[PET-OMat-S (machine-learned potential)] CsCl-type VRu, vanadium-site silver, 1 in 16: ΔE_sub = 0.84 eV
[r²SCAN] Zr5Pb3 in P63/mcm, zirconium-site hafnium (8-fold site), 1 in 20: ΔE_sub = 0.38 eV
[r²SCAN] Pt6Pd2B in Fm-3m, platinum-site zinc, 1 in 24: ΔE_sub = -1.17 eV
[HSE06] LaRh2Zn5 in Immm, zinc-site silver (9-fold site), 1 in 20: ΔE_sub = 0.56 eV
[r²SCAN] SrAg5 in F-43m, strontium-site zirconium, 1 in 4: ΔE_sub = 1.45 eV
[vdW-DF3-opt1] tetragonal silver indium disulfide, indium-site lead, 1 in 8 (remark: doubtful: it includes the strain energy of another functional's geometry): ΔE_sub = 1.28 eV
[HSE06] TiV8Mo3 in P3m1, vanadium-site manganese (site 1 of 4), 1 in 24: ΔE_sub = 1.19 eV
[MACE-MPA-0 (machine-learned potential)] YMn2Pd9 in P4/mmm, palladium-site lithium (site 2 of 4), 1 in 18 (remark: not the ground state): ΔE_sub = -0.48 eV
[GGA-PBEsol] zircon (ZrSiO4), zirconium-site zinc, 1 in 6: ΔE_sub = 11.54 eV
[PET-MAD-S 1.6 (machine-learned potential)] BaHf3N4 in P63/mmc, hafnium-site zirconium (site 2 of 2), 1 in 18: ΔE_sub = 0.03 eV
[r2SCAN+rVV10] CaN6 in Fddd, nitrogen-site selenium (2-fold site), 1 in 36: ΔE_sub = 3.61 eV
[r²SCAN] MgMo2Si2 in P4/mbm, molybdenum-site tantalum, 1 in 12: ΔE_sub = 0.05 eV